First-principles data

| Compound | Symmetry | Case | Method | Remark | Result | lab value |
|---|---|---|---|---|---|---|
| CN\|Si2\|CN at +2% strain with 20×10¹² electrons per cm² | - | - | Our DFT code (LDA, rigid bands) | - | Stark shift of the band gap -8 meV; Vg -2.04 V; capacitance-equivalent oxide thickness 1.73 nm | - |
| In in Ag at 340 °C and −0.5 GPa | - | - | VASP (PBE) | positive pressure is hydrostatic tension | exchange barrier Eex 0.392 eV; log10 of the solute diffusion coefficient in cm²/s -13.58 | - |
| BaAuGe | P6_3/mmc | - | r2SCAN | the magnetic order is undecided | largest atom-resolved magnetic moment 0.04 μB; μ0M 0.02 T; magnitude of the spin polarization at the Fermi level 18 % | - |
| half-Heusler TiCoSb(111) | - | NSP calculation | r2SCAN+rVV10 | may be polar | surface energy 2.21 J/m^2 | - |
| LaCuBi2 | P4/nmm | - | r2SCAN | - | E_f -0.64 eV/atom | - |
| TiC metal gate on 1.8 nm HfO2 over a 0.7 nm SiO2 interfacial layer (3 O-plane and 4 contact-plane sites vacant, 3 N and 1 O incorporated in the second plane) | - | - | Tsu-Esaki tunnelling with the PBEsol/HSE06 barrier and PBEsol band mass | - | log10 gate leakage -1.79 A/cm² | - |
| Sb-doped WS2 (10^18.5 cm⁻³) grown at 650 °C with an anion share of 0.3 | - | - | VASP (PBEsol with hybrid band edges) | an upper limit | log10 of the compensating charge concentration in cm⁻³ 12 | - |
| 2H-CdI2 | P-3m1 | - | rev-vdW-DF2 | - | E_f -0.57 eV/atom | formation enthalpy = -200.7 kJ/mol, or -0.6934 eV/atom (α (C6), 298 K) |
| Cs2CuSbBr6 | R3m | - | r2SCAN+rVV10 | - | ρ 4.46 g/cc; signed distance to the hull of all other phases (positive above) 28 meV/atom; cohesive energy (E_coh) 2.94 eV/atom | - |
| La2Ru2Al(110) | C2/c | - | r2SCAN | - | surface energy 1.05 J/m^2 | - |
| IrTe | P6_3/mmc | - | PBE | - | E_f 0.10 eV/atom | - |
| Ti2Os | I4/mmm | - | PBE | - | mean atomic volume 15.5 Å^3/atom | - |
| ScCu4In | F-43m | - | r2SCAN | - | net magnetic moment μ 0.00 Bohr magnetons per atom | - |
| −2% strained Si-terminated 3C-SiC(111) surface functionalized with ⅔ CN and ⅓ As | - | - | VASP (PBE) | - | energy change upon grafting 0.585 eV per site; ionisation potential 9.43 eV; Eea 8.22 eV | - |
| SiC: 4H-SiC with 3 C removed, structure 8d66d4 | - | - | Our DFT code (PBEsol) | - | energy change from the start 0.06 eV | - |
| CeCo2Si2 | I4/mmm | - | r2SCAN | - | ρ 6.84 g/cc; signed distance to the hull of all other phases (positive above) -75 meV/atom; cohesive energy (E_coh) 5.25 eV/atom; DOS at the Fermi level 0.86 per eV per atom | - |